mBEEF predicts that hexagonal Al3CoIrNiZr3 [P-62m, no. 189] has an electronic DOS in a window of about ±0.4 eV centered on the Fermi energy of 0.488 states/eV per atom and an energy relative to the P-6 ordering of -0.006 meV per atom.
hybrid DFT (HSE06) gives monoclinic CrHf5N6 [C2/m, no. 12] (remark: not the ground state) an electronic DOS in a window of about ±0.4 eV centered on the Fermi energy of 0.222 states/eV per atom, an electron spin polarization in an energy window around EF of -6.03 % and a maximum local spin moment of 2.510 μB.